Computed values

[DFT (PBEsol)] ScIn2GaN4 (space group R3m): calculated lowest direct band-gap energy E_dir = 1.332 eV
[HSE06 hybrid DFT] Tl2H2I3Br (space group Fmm2), +1% biaxial strain in the (001) plane, other dimensions held: mean nearest-neighbour (NN) spacing = 2.255 Å, d_min(H–first shell) = 1.517 Å, longest H–X distance (X = first-shell neighbor) = 1.905 Å
[PET-MAD-S 1.6 (machine-learned potential)] Li2Ba2ZrS5 (space group C2/m), +1% biaxial strain in the (001) plane: volume per atom = 24 Å^3/atom
[DFT (PBEsol)] BaTa2F6 (space group P-31m) (remark: doubtful): hole conductivity effective mass (directional harmonic mean) = 0.296 m_0
[HSE06 hybrid DFT] FePtCoNi5 (space group P4/mmm): magnetic moment = 1.3 μB/atom
[r2SCAN meta-GGA] TaSn (space group P2_13): density of electronic states g(E) within roughly 0.2 eV on either side of the Fermi level = 0.335 states/eV per atom, G_H = 44.52 GPa, Young's modulus (Voigt–Reuss–Hill average) = 122.0 GPa, stiffness matrix element C11 = 236.0 GPa, stiffness matrix element C12 = 116.0 GPa, stiffness matrix element C44 = 36.39 GPa
[DFT (PBEsol)] TiPdAs (space group P-62m): magnetic moment = 0.1 μB/atom
[r2SCAN meta-GGA] Ag2Ga2S3Te (space group C2), +1.5% biaxial strain in the (010) plane: lowest q = 0 optical phonon frequency ν_opt (minus sign if imaginary) = 24.46 1/cm
[PET-OMat-S (machine-learned potential)] BiFeB2O6 (space group R-3) (remark: not the ground state; without LO-TO splitting): highest phonon wavenumber at q = 0 (without LO–TO splitting) = 1190 1/cm
[DFT (PBEsol)] NiZrO3 (space group R-3), +0.5% biaxial strain in the (10-10) plane (remark: without LO-TO splitting): highest phonon wavenumber at q = 0 (without LO–TO splitting) = 636 1/cm
[r²SCAN+D3(BJ)] Ti2SSeTe2 (space group P3m1): ρ = 5.348 g cm⁻³, mean nearest-neighbour (NN) spacing = 2.633 Å, a-axis length = 3.554 Å, unit-cell parameter c = 13.11 Å, mean bond length between the Ti site and its 6 nearest neighbours = 2.646 Å
[DFT (PBEsol)] K3Na3SbAs2H3 (space group R3): bulk modulus B = 16 GPa
[r2SCAN meta-GGA] KScIn2I5Cl (space group P1): heat of formation = -1.3 eV atom⁻¹
[r²SCAN+rVV10] ZnGeTe2 (space group P3m1) (remark: doubtful): effective mass of electrons = 0.23 m_0
[r²SCAN+SOC] A15 V3Au (space group Pm-3n), +1.6% biaxial strain in the (110) plane: calculated band gap E_g = 0.0 eV [measured: unstrained V3Au (A15, Pm-3n): band gap = 0 eV (a metal, no gap)]
[HISS] TaW2B6 (space group R-3m): volume per atom = 9 Å^3/atom